Computed values

rev-vdW-DF2 predicts that the reaction MoF* → Mo* + F* on Mo(321) (remark: this method puts whole depositions too far uphill) has a reaction energy (each species adsorbed separately) of -0.21 eV.
rev-vdW-DF2//r2SCAN+rVV10 predicts that the reaction Hf* + F* + Sn(acac)2(g) → Hf(acac)* + SnF(acac)(g) at a top Hf atom (originally bonded to 6 F) on amorphous-phase HfF4 (surface unit cell of 1.39 nm²) (remark: not checked against measurements; one site of one small amorphous model) has a reaction energy of the ligand's uptake of -1.05 eV.
ωB97M-V//ωB97X-D3(BJ) gives the gas-phase dissociative ionization e⁻ + GeH2(NMe3) → GeH(NMe3)⁺ + H + 2 e⁻ (remark: not checked against measurements) a thermochemical threshold energy at 0 K of 8.94 eV.
LC-ωPBE-D3(BJ)/SMD//B3LYP-D4 with no outer waters gives the aqueous conversion of [Ag(C3H2O4)(H2O)2]⁻ (roughly seesaw, singlet, ligand bound by 2 carboxyl O) to [Ag(C3H2O4)(H2O)]⁻ (trigonal planar, singlet, ligand bound by 2 carboxyl O) (balanced by liquid water; ligand, in any protonation state: malonate) (remark: not checked against measurements) a standard Gibbs energy change at 25 °C of -7.7 kJ/mol.
r2SCAN ΔSCF on r2SCAN+rVV10 geometries predicts that a surface O atom (bonded to 3 Al; accepting an H bond from O; 2.9 Å below the adsorbate-free surface's top heavy atom) beside intact adsorbed GeCl4 on amorphous Al2O3 with 7.2 OH per nm² (coverage 0.90 per nm²) (remark: its lab check passed, but had no case like this; one small patch, and a learned potential made the glass; the surface is metastable, as it has a lower form; a bond of the surface opens) has a core-level O 1s binding energy (from the vacuum level of the adsorbate-free surface, calibrated to one measured line) of 536.06 eV, a core-level O 1s binding-energy shift (relative to the substrate's own line) of 0.03 eV, an initial-state part of the O 1s shift (relative to the substrate's own line) of -0.01 eV and a final-state (screening) part of the O 1s shift (relative to the substrate's own line) of 0.04 eV.
ωB97M-V/SMD//B3LYP-D4 with no outer waters gives the uncharged aqueous species [Cd(NO3)(OH)(H2O)4] (distorted octahedral, singlet, ligand bound by 1 O; ligand, in any protonation state: nitrate) a Wiberg bond order from Cd to the ligand's O of 0.07, a Wiberg bond order from Cd to hydroxide of 0.25, a lowest Wiberg bond order from Cd to water of 0.05 and a highest Wiberg bond order from Cd to water of 0.11.
LC-ωPBE-D3(BJ)/SMD//B3LYP-D4 with no outer waters predicts that the aqueous conversion of [Fe(C5H9NO2)(OH)(H2O)4]²⁺ (octahedral, sextet, ligand bound by 1 carboxyl O, protonated at amine N) to [Fe(C5H9NO2)(OH)(H2O)3]²⁺ (octahedral, sextet, ligand bound by 2 carboxyl O, protonated at amine N) (balanced by liquid water; ligand, in any protonation state: L-prolinate) (remark: not checked against measurements) has a standard Gibbs energy change at 25 °C of 10.6 kJ/mol.
TASK on r2SCAN geometries gives aluminum-doped germanium (Fd-3m) with a substitutional dopant concentration of 8.1×10²⁰ cm⁻³ (1.85 at.%) (periodically repeated neutral dopants, lattice constants fixed at the undoped r2SCAN values, no SOC, L-point conduction band edge) (remark: not checked against measurements) a shift of the valence band edge on doping (aligned at the host's cores) of 0.095 eV, a spectral weight kept by the valence band edge of 97 %, a share of the valence band edge on Al of 1.6 %, a shift of the conduction band edge on doping (aligned at the host's cores) of 0.083 eV, a spectral weight kept by the conduction band edge of 96 % and a share of the conduction band edge on Al of 0.4 %.
r2SCAN-D4//ωB97X-D3(BJ) gives the gas-phase dissociative electron attachment e⁻ + SeCl(NMe2) → SeCl + NMe2⁻ (remark: not checked against measurements) a thermochemical threshold energy at 0 K of 1.78 eV.
r2SCAN on r2SCAN+rVV10 geometries predicts that a surface Al atom (bonded to 6 Ni and 4 Al, and to C of the adsorbate; level with the adsorbate-free surface's top heavy atom) beside intact adsorbed CH2 on bare NiAl(110) (coverage 1.08 per nm²) has a Bader charge of Al (ground state) of 1.82 e and a Bader charge of Al (with the core hole, counting its charge) of 0.40 e.
r2SCAN+rVV10//rev-vdW-DF2 gives the reaction Mo(N(CH3)2)2(NH)* → Mo(N(CH3)2)2N* + H* on Mo/N-terminated β-Mo2N(001) (remark: the same calculation in rev-vdW-DF2 missed its lab check) an activation barrier from the adsorbed reactant of 0.84 eV.
a collision-limit estimate on ωB97M-V//PBE0-D3(BJ) with Lindemann falloff gives the gas-phase reaction Ir(MeCp)(chd) → Ir(cyclo[CH2CHCHCHCHCH])(MeCp) + H (chd: 1,3-cyclohexadiene) (remark: not checked against measurements) a log10 of an upper bound on the rate constant in s⁻¹ (300 °C, in 100 Pa of N2) of -17.0.
r²SCAN predicts that sulfur incorporated on the oxygen sublattice neighboring carbon incorporated on the oxygen sublattice (S_O–C_O) in monoclinic hafnium dioxide (charge state +4, 3-fold coordinated O site, C1 symmetry) has a mean distance from C to 2 O neighbours (for the defect's C) of 1.319 Å and a net spin moment of 0 μB.
PBE0-D3(BJ)//ωB97X-D3(BJ) predicts that gaseous Mo(NtBu)2(OH)2 (name: bis(tert-butylimido)dihydroxomolybdenum) (remark: not checked against measurements) has a vertical ionization energy of 8.27 eV, an adiabatic ionization energy of 7.41 eV, an adiabatic electron affinity of 0.70 eV and an anion vertical detachment energy of 1.83 eV.
PBEsol gives the band of the N-H stretch of NH bonded to two Si (9 modes per cell) on β-Si3N4(0001) with 6.0 F and 6.0 NH per nm² (1.5 nm² supercell) (remark: such values missed their lab check in r2SCAN+rVV10) a harmonic wavenumber (intensity-weighted mean) of 3450 cm-1.
scalar-relativistic ωB97M-V predicts that an isolated system of one neutral magnesium atom and one neutral aluminum atom (lowest electronic state found, head-on collision, vs. center-of-mass energy) (remark: not checked against measurements) has a distance of closest approach (at 1 eV) of 2.185 Å, a distance of closest approach (at 3 eV) of 1.917 Å, a distance of closest approach (at 10 eV) of 1.498 Å, a distance of closest approach (at 30 eV) of 1.108 Å, a distance of closest approach (at 100 eV) of 0.802 Å and a distance of closest approach (at 300 eV) of 0.587 Å.
r2SCAN+rVV10 predicts that the reaction HfCl4 → HfCl3* + Cl* at a full inhibitor layer of hexanethiol (bound by HexSH → C6H13S* + ½ H2; 6.1 per nm²) on pristine Cu(111) (1.48 nm² surface unit cell) (remark: not checked against measurements; a product has no bond to the surface, and might desorb; includes a rearrangement of the surface; the inhibitors move aside, over an unknown barrier) has a reaction energy (from the separated reactants to the adsorbed products) of 0.68 eV.
r²SCAN gives an In atom (neighbours O at 2.16, 2.20, 2.21 and 2.21 Å; nearest metal Zn at 3.07 Å; 1.97 Å from the defect) with the most spin in its sphere at an O vacancy (charge +1; the missing O was bonded to 3 In and 1 Zn; nearest metals In at 2.0 Å, Zn at 2.1 Å, In at 2.2 Å, In at 2.6 Å and Zn at 3.6 Å) in amorphous In-Ga-Zn oxide (In:Ga:Zn = 2:1:2) (remark: not checked against measurements; a learned potential made the glass; this method's Ga and In couplings were 30 to 70% too small in two measured radicals; the isotropic part lacks core polarization; this form is never the stable one in HSE06) an isotropic ¹¹⁵In hyperfine coupling of 3523 MHz, a principal ¹¹⁵In hyperfine value (smallest in size) of 3434 MHz, a principal ¹¹⁵In hyperfine value (middle in size) of 3436 MHz and a principal ¹¹⁵In hyperfine value (largest in size) of 3699 MHz.
HSE06 gives substitutional Sn at the In site with added H near the interface between amorphous Al2O3 and bixbyite In2O3(001) (at a depth of 6.6 Å from interface 1 in bixbyite In2O3) (remark: one site in one model; not checked against measurements) a binding energy (positive if bound) relative to a free H atom (Fermi level at the VBM of bixbyite In2O3) of 4.68 eV, a binding energy (positive if bound) relative to a free H atom (Fermi level at mid-gap of bixbyite In2O3) of 3.38 eV and a binding energy (positive if bound) relative to a free H atom (Fermi level at the CBM of bixbyite In2O3) of 2.08 eV.
PBEsol gives MgPd5P (P4/mmm, No. 123) (remark: not checked against measurements) a Fermi surface area summed over both spins of 17.0 Å⁻², a mean Fermi velocity of 6.05 ×10⁵ m/s and a density of states at the Fermi level of 0.298 states/(eV atom).
HSE06 gives Fe interstitial within a freestanding 2H-WS2 monolayer (remark: the same atoms are lower as another defect; a hybrid suits the metal reservoir poorly; not checked against measurements) a formation energy when neutral (from bcc Fe) of 6.64 eV.
LAK on r2SCAN geometries gives an In atom (neighbours O at 2.05, 2.15, 2.17, 2.21 and 2.21 Å; nearest metal Ga at 2.96 Å; 4.2 Å from the defect) at an O vacancy (charge +1; the missing O was bonded to 2 In and 1 Ga; nearest metals In at 2.0 Å, In at 3.0 Å, Ga at 3.1 Å, Ga at 3.2 Å and Ga at 3.3 Å) in amorphous In-Ga oxide (In:Ga = 1:1) (remark: not checked against measurements; a learned potential made the glass; the isotropic part lacks core polarization; this form is never the stable one in HSE06) an isotropic ¹¹⁵In hyperfine coupling of 58.4 MHz, a principal ¹¹⁵In hyperfine value (smallest in size) of 56.6 MHz, a principal ¹¹⁵In hyperfine value (middle in size) of 56.7 MHz and a principal ¹¹⁵In hyperfine value (largest in size) of 61.8 MHz.
RPBE gives NiSi2 (Fm-3m) (remark: not checked against measurements) an electron-phonon coupling constant λ of 0.292, a transport electron-phonon coupling constant λ_tr of 0.339 and a logarithmic average phonon energy ω_log of 18.2 meV.
harmonic transition-state theory on rev-vdW-DF2 gives *HCHO → *HCO + *H over Ru(0001) (remark: this method missed its lab check on barriers) a log10 of the forward rate constant in s⁻¹ (200 °C) of 13.0, a log10 of the forward rate constant in s⁻¹ (300 °C) of 13.1, a log10 of the forward rate constant in s⁻¹ (400 °C) of 13.1, a log10 of the backward rate constant in s⁻¹ (300 °C, per site at unit coverages) of 8.1 and a log10 of the reaction probability per collision from the gas (300 °C) of 0.0.